In3GaP3As (Cm), in the In3GaP3Sb lattice | DFT-LDA | computed band-gap energy 0.00 eV
TaNbWMo (I4/mmm), ε_biax = -1% in the (001) plane | r²SCAN | computed band-gap energy 0.00 eV
SrPtBi2 (Cmmm) | HSE | computed band-gap energy 0.00 eV
Ti3N2O3 (Cmcm) | AM05 | computed band-gap energy 1.46 eV
Ca3Tl3SeS2Cl3 (Cm), +2% axial strain along [100] at fixed cross-section | r2SCAN+rVV10 | computed band-gap energy 2.81 eV
Al5N2P3 (R3m), -0.8% axial strain in the [11-20] direction | HISS | computed band-gap energy 1.09 eV
K2ZrH6 (P-62m) | DD-r2SCANH | computed band-gap energy 5.84 eV
Al3PSb2 (P3m1), +1.6% axial strain in the [0001] direction | HSE | computed band-gap energy 0.89 eV
GaO (Imm2), +1% uniaxial strain along [010], other dimensions held | vdW-DF3-opt1 | computed band-gap energy 1.45 eV
ordered Si0.5Ge0.5 (R-3m) | B1WC | computed band-gap energy 1.09 eV; vs experiment: Si0.5Ge0.5 (alloy, amorphous): optical gap 1.43 eV (film, hydrogenated a-Si,Ge:H, about 50 at.% Ge, magnetron sputtered, Tauc plot)
Sb2Te5 (Fdd2), in the As2Te5 lattice | HSE (remark: doubtful: it relaxed to a cell whose proportions differ from the given one's by over 8%) | computed band-gap energy 1.77 eV
MgOsO4 (Pnc2) | revTPSS | computed band-gap energy 0.00 eV
Na2SrPbCl6 (R3) | DFT-LDA | computed band-gap energy 4.11 eV
ordered Cs0.5Rb1.5S (P-4m2), in the CsRb3Se2 lattice | HSE03 | computed band-gap energy 2.36 eV
MnCoNi4 (Pmmm) | AM05 | computed band-gap energy 0.00 eV
Be2Cd2SeS3 (Pm) | OFR2 | computed band-gap energy 2.12 eV
Ba2Hg3Ga (Pmm2) | HISS | computed band-gap energy 0.00 eV
Hf2WNi (P4/mmm) | HSE | computed band-gap energy 0.00 eV
Y2Ni2Te (P-6m2), +1% biaxial strain in the (0001) plane | HSEsol+SOC | computed band-gap energy 0.00 eV
TaRuBi (F-43m), in the TaRuSb lattice | HSE03 | computed band-gap energy 1.22 eV
tellurium (Pm-3m) | HSE | computed band-gap energy 0.00 eV; vs experiment: Te (P3121): band gap 0.33 eV (0 K)
Ag4Hg (Immm) | GGA-PBEsol | computed band-gap energy 0.00 eV
tellurium dioxide (C2), +3% (100) biaxial strain, out-of-plane dimension fixed | GGA-PBEsol (remark: doubtful: it relaxed to a cell whose proportions differ from the given one's by over 8%) | computed band-gap energy 2.80 eV; vs experiment: unstrained TeO2 (P41212): optical gap 3.5 eV
BiSbTe2Cl2 (Pm) | DFT-LDA | computed band-gap energy 1.09 eV